r2SCAN predicts that LiMo6S8 (space group No. 148) has a bare conduction-electron plasma energy Ep of 1.82 eV, a minimum unscreened ħω_p over polarizations of 1.70 eV, a lowest plasmon frequency of 22.26 eV, an αs (opaque sample) of 61 %, a VLT (10 nm film) of 35 % and a hyperbolic window width of 0.00 eV.
r2SCAN predicts that Ti2Zn (space group Cmcm) has a bare conduction-electron plasma energy Ep of 2.15 eV, a minimum unscreened ħω_p over polarizations of 1.46 eV, a lowest plasmon frequency of 14.86 eV, an αs (opaque sample) of 41 %, a VLT (10 nm film) of 17 % and a hyperbolic window width of 0.00 eV.
r2SCAN gives V5Mo4Re (space group No. 123) a bare conduction-electron plasma energy Ep of 7.08 eV, a minimum unscreened ħω_p over polarizations of 6.46 eV, a lowest plasmon frequency of 11.42 eV, a −ε1/ε2 at 633 nm of 0.04, an αs (opaque sample) of 34 % and a VLT (10 nm film) of 16 %.
r2SCAN+rVV10 gives Cu2PdTe6 (space group No. 162) a bare conduction-electron plasma energy Ep of 5.74 eV, a minimum unscreened ħω_p over polarizations of 5.53 eV, a lowest plasmon frequency of 17.67 eV, a −ε1/ε2 at 633 nm of 1.7, an αs (opaque sample) of 19 % and a VLT (10 nm film) of 25 %.
r2SCAN predicts that CoIrSi (space group No. 129) has a bare conduction-electron plasma energy Ep of 3.25 eV, a minimum unscreened ħω_p over polarizations of 3.01 eV, a lowest plasmon frequency of 23.54 eV, an αs (opaque sample) of 47 %, a VLT (10 nm film) of 20 % and a hyperbolic window width of 0.00 eV.
r2SCAN predicts that Pd2PbBi (space group No. 8) has a bare conduction-electron plasma energy Ep of 4.09 eV, a minimum unscreened ħω_p over polarizations of 3.43 eV, a lowest plasmon frequency of 10.76 eV, a −ε1/ε2 at 633 nm of 0.39, an αs (opaque sample) of 33 % and a VLT (10 nm film) of 18 %.
r2SCAN+rVV10 gives Ba2Ag3ZnSb4 (space group No. 115) a bare conduction-electron plasma energy Ep of 4.23 eV, a minimum unscreened ħω_p over polarizations of 0.59 eV, a lowest plasmon frequency of 11.32 eV, an αs (opaque sample) of 51 %, a VLT (10 nm film) of 29 % and a hyperbolic window width of 0.85 eV.
r2SCAN+rVV10 predicts that Ba2CuAsP (space group No. 59) has a bare conduction-electron plasma energy Ep of 2.31 eV, a minimum unscreened ħω_p over polarizations of 0.98 eV, a lowest plasmon frequency of 1.37 eV, a width of the transparency window above the plasmon of 0.00 eV, an αs (opaque sample) of 66 % and a VLT (10 nm film) of 51 %.
r2SCAN predicts that ScMgCuAu (space group No. 216) has a bare conduction-electron plasma energy Ep of 5.93 eV, a lowest plasmon frequency of 11.36 eV, a −ε1/ε2 at 633 nm of 1.1, an αs (opaque sample) of 31 %, a VLT (10 nm film) of 48 % and an average interband contribution to Im(ε) in the 800–2500 nm range of 35.
r2SCAN predicts that NiSn2 (space group P-1) has a bare conduction-electron plasma energy Ep of 5.60 eV, a minimum unscreened ħω_p over polarizations of 4.72 eV, a lowest plasmon frequency of 14.15 eV, a −ε1/ε2 at 633 nm of 0.47, an αs (opaque sample) of 33 % and a VLT (10 nm film) of 21 %.
r2SCAN gives LaPt2Au4 (space group I4/mmm) a bare conduction-electron plasma energy Ep of 4.43 eV, a minimum unscreened ħω_p over polarizations of 2.79 eV, a −ε1/ε2 at 633 nm of 0.33, an αs (opaque sample) of 40 %, a VLT (10 nm film) of 32 % and a hyperbolic window width of 0.00 eV.
r2SCAN gives Mg14AlSb (space group No. 38) a bare conduction-electron plasma energy Ep of 4.93 eV, a minimum unscreened ħω_p over polarizations of 4.68 eV, a lowest plasmon frequency of 11.73 eV, a −ε1/ε2 at 633 nm of 2.0, an αs (opaque sample) of 13 % and a VLT (10 nm film) of 19 %.
r2SCAN gives Hf5Ga3B (space group No. 193) a bare conduction-electron plasma energy Ep of 2.93 eV, a minimum unscreened ħω_p over polarizations of 1.68 eV, a lowest plasmon frequency of 17.32 eV, an αs (opaque sample) of 45 %, a VLT (10 nm film) of 25 % and a hyperbolic window width of 0.00 eV.
r2SCAN gives LaIrAs2 (space group No. 63) a bare conduction-electron plasma energy Ep of 4.16 eV, a minimum unscreened ħω_p over polarizations of 2.51 eV, a lowest plasmon frequency of 15.37 eV, an αs (opaque sample) of 48 %, a VLT (10 nm film) of 29 % and a hyperbolic window width of 0.00 eV.
r2SCAN gives Y3Mg3Ni2 (space group C2/m) a bare conduction-electron plasma energy Ep of 3.05 eV, a minimum unscreened ħω_p over polarizations of 2.66 eV, a lowest plasmon frequency of 11.89 eV, a −ε1/ε2 at 633 nm of 0.17, an αs (opaque sample) of 40 % and a VLT (10 nm film) of 28 %.
r2SCAN gives Heusler Ir2MnAl (space group No. 225) a bare conduction-electron plasma energy Ep of 4.55 eV, a lowest plasmon frequency of 20.19 eV, an αs (opaque sample) of 48 %, a VLT (10 nm film) of 23 % and an average interband contribution to Im(ε) in the 800–2500 nm range of 19.